Computed values

At the RPBE-D3//r²SCAN+rVV10 level, MgCp2 adsorbed on Si(111), with one H on each top Si atom (coverage 0.87 per nm², intact) (remark: not checked against measurements) shows an adsorption energy (negative if bound) of -0.38 eV.
At the r²SCAN-D4/SMD//B3LYP-D4 level, the aqueous cleavage of the Si-O bond of Si(OSi(OH)3)(OH)2-OSi(OH)3 (a cluster model of SiO2) by water (3 further explicit waters, in pure water, associative path) (remark: this method missed its lab check) shows a Gibbs energy barrier at 25 °C (largest rise from the reactants or any minimum reached first) of 78.5 kJ/mol and a log10 of the Eyring rate per bond in s⁻¹ (25 °C, in pure water) of -1.0.
According to r²SCAN-D4//ωB97X-D3(BJ), the gas-phase ion-pair formation e⁻ + SnOI2 → SnI2⁺ (rearranged) + O⁻ + e⁻ (remark: not checked against measurements) has a thermochemical threshold energy at 0 K of 9.88 eV.
At the LDA on r²SCAN+rVV10 geometries level, a freestanding nanosheet of polar Pmn2_1-phase HfO<sub>2</sub> with (110) faces and 5 cation layers (indexed on a 3.4 × 5.1 × 3.8 Å cell, with 2 H2O taken up on each face per 47 Å² cell) (remark: not checked against measurements; sensitive to the arrangement of H) shows a magnitude of the difference between its faces' vacuum levels of 0.03 eV.